{"formula": "ordered MoS0.5Se1.5", "sg": "#156", "case": "neutral selenium-on-sulfur antisite, supercell of 24 atoms", "xc": "optB86b-vdW", "calculated widest band gap in the vicinity of the Fermi level [eV]": 0.651, "calculated energy of the lowest unoccupied state relative to the highest occupied state [eV]": 0.651}
{"formula": "Rb3NaF4", "sg": "Pm-3m", "xc": "DFT (PBEsol)", "orientationally averaged electronic relative permittivity ε_r,∞": 2.092, "isotropically averaged refractive index n(λ → ∞)": 1.446, "double refraction (n_e − n_o)": 0.000}
{"formula": "tin(II) oxide (SnO)", "sg": "#31", "case": "freestanding sheet, 4 ML", "xc": "PBEsol+D3", "electron affinity (EA) [eV]": 3.48, "experiment": "SnO (P4/nmm): electron affinity = 3.8 eV (printed film about 4 nm thick, UPS)"}
{"formula": "NbV", "case": "(010) surface slab, approximately 14 Å thick, {110} in cubic notation, with chromium replacing the outermost vanadium", "xc": "DFT (PBEsol)", "calculated band gap [eV]": 0.00}
{"formula": "theta-aluminum(III) oxide (001)", "sg": "#12", "case": "t_film = 11.0 Å", "xc": "r2SCAN meta-GGA", "γ_surf [J/m2]": 1.72, "experiment": "Al2O3 (phase not stated): mean surface energy = 0.905 J/m² (face)"}
{"formula": "SnPb2S3 (110)", "sg": "#139", "case": "t_film = 11.9 Å", "xc": "r2SCAN meta-GGA", "ionization energy [eV]": 4.49}
{"formula": "wurtzite GaN", "sg": "P63mc", "case": "Mn substituting for Ga, 1 in 18", "xc": "DFT (PBE)", "total spin moment m_s of the cell [μB]": 4, "maximum site-projected spin moment [μB]": 3.521}
{"formula": "B1 zinc monoxide (001)", "case": "t_film = 4.3 Å", "xc": "DFT (PBE)", "ionization energy [eV]": 5.26, "experiment": "ZnO (P63mc): ionisation energy = 7.82 eV (photothreshold)"}
{"formula": "rock salt cadmium(II) selenide (110)", "case": "t_film = 6.0 Å", "xc": "r2SCAN meta-GGA", "electron work function [eV]": 5.02}
{"formula": "CoPtSi4", "sg": "R-3m", "xc": "DFT (PBEsol)", "DOS within ~0.2 eV of E_F [states/eV per atom]": 0.184}
{"formula": "Ba2NbTiO6", "sg": "#123", "xc": "optB88-vdW", "DOS within ~0.4 eV of E_F [states/eV per atom]": 0.201}
{"formula": "zinc blende boron nitride (110)", "case": "t_film = 3.8 Å", "xc": "RPBE", "remark": "doubtful: it includes the strain energy of another functional's geometry", "γ_surf [J/m2]": 2.72}
{"formula": "In3AlGa2N6", "sg": "#157", "xc": "DFT (PBE)", "unit-cell parameter a [Å]": 5.850, "c lattice constant [Å]": 5.540, "density [g/cc]": 6.017, "average nearest-neighbor distance [Å]": 1.986, "shortest interatomic distance d_min [Å]": 1.877}
{"formula": "C15 ZrV2", "xc": "LAK", "DOS within ~0.4 eV of E_F [states/eV per atom]": 1.880}
{"formula": "vacancy-ordered double perovskite Cs2SnCl6", "sg": "Fm-3m", "xc": "HSE06@PBE", "calculated min. direct gap [eV]": 3.994, "experiment": "band gap = 3.9 eV (vacancy-ordered double perovskite)"}
{"formula": "α-cesium hydrogen fluoride", "sg": "#140", "xc": "DFT (PBEsol)", "maximum zone-centre vibrational frequency of the computational cell [1/cm]": 1624}
{"formula": "ordered Sn0.5Ge0.5 (10-10)", "sg": "#186", "case": "hydrogen-terminated film, 11.2 Å thick", "xc": "DFT (PBEsol)", "film thickness t between the outermost non-hydrogen atom centers [Å]": 8.611, "minimum interatomic distance excluding H atoms [Å]": 2.626}
{"formula": "InGaN2", "sg": "Cm", "case": "(010) surface, 8.4 Å film", "xc": "r2SCAN+D3(BJ)", "remark": "doubtful: it includes the strain energy of another functional's geometry", "γ_surf [J/m2]": 1.79}
{"formula": "Sr2TiSnO6 (100)", "sg": "#87", "case": "t_film = 11.3 Å", "xc": "DFT (PBEsol)", "remark": "doubtful: it includes the strain energy of another functional's geometry", "γ_surf [J/m2]": 1.12}
{"formula": "IrPtSi2", "sg": "#31", "case": "silicon-site germanium (site 1 of 2), 1/16 substitution", "xc": "DFT (PBE)", "unit-cell parameter a [Å]": 3.581, "cell length b [Å]": 5.484, "c lattice constant [Å]": 6.098, "mean dopant-site bond length (CN = 8) [Å]": 2.638, "change in cell volume per atom [%]": 0.606}
{"formula": "GdPt3", "case": "(111) surface slab, thickness ≈ 9 Å, Sc substituted for the outermost Gd", "xc": "r2SCAN meta-GGA", "electron work function [eV]": 4.85}
{"formula": "ordered Zr0.25Ti0.75Si2", "sg": "#38", "case": "silicon-site germanium (next to 2 Si and 4 Ti), 4.17% Ge doping", "xc": "r2SCAN meta-GGA", "DOS within ~0.4 eV of E_F [states/eV per atom]": 0.268}
{"formula": "CuCrBr4", "sg": "#10", "case": "freestanding sheet, 1-layer-thick film", "xc": "r2SCAN+rVV10", "formation energy [eV/atom]": -0.91}
{"formula": "MgCdZnO3", "sg": "Cm", "case": "(010) surface, 6.6 Å film", "xc": "DFT (PBEsol)", "γ_surf [J/m2]": 1.04}